Computed values

1. Zr-Ti-Mn compound ZrTi4Mn in C2/m, (110) surface plane, 7.8 Å thick: HSE06 (remark: doubtful: it includes the strain energy of another functional's geometry) surface formation energy 1.94 J/m2
2. Zr-Au-Al compound ZrAu2Al in Fm-3m, (110) surface plane, 4.6 Å thick: HSEsol (remark: doubtful: it includes the strain energy of another functional's geometry) surface formation energy 1.48 J/m2
3. Cd2ZnSSe2 (11-20) surface in P3m1, 8.3 Å thick: r2SCAN+D4 surface formation energy 0.47 J/m2
4. Pd-Ni-Cu-In compound PdNiCuIn2 in P3m1, (11-20) surface plane, 4.3 Å thick: r2SCAN surface formation energy 1.06 J/m2
5. Cs2PdSb2 in Cmcm, (010) surface, 7.5 Å film: PBEsol surface formation energy 0.15 J/m2
6. TaWGe2Si2 (110) surface in P4/mmm, 9.3 Å thick: HSE12s+SOC (remark: doubtful: it includes the strain energy of another functional's geometry) surface formation energy 2.20 J/m2
7. Zr-Rh-Pd-Al compound ZrRhPdAl in I-4m2, (100) surface plane, 6.2 Å thick: AM05 (remark: doubtful: it includes the strain energy of another functional's geometry) surface formation energy 2.01 J/m2
8. rhodium zinc antimonide Rh3Zn2Sb in P-3m1, (11-20) surface plane, 8.7 Å thick: PET-OMAD-S (machine-learned potential) surface formation energy 1.25 J/m2
9. zinc indium oxide Zn2In2O5 in R3m, (11-20) surface plane, 3.4 Å thick: PBEsol surface formation energy 0.79 J/m2
10. Ca-Rh-Sn compound CaRhSn2 in Cmcm, (001) surface plane, 3.7 Å thick: MACE-MPA-0 (machine-learned potential) surface formation energy 0.84 J/m2
11. Ba-Zn-Sn compound Ba2ZnSn in P2_1/m, (010) surface plane, 14.4 Å thick: r2SCAN surface formation energy 0.56 J/m2
12. indium aluminum antimonide In3AlSb4 in C2/m, (100) surface plane, 7.0 Å thick: PBEsol surface formation energy 0.51 J/m2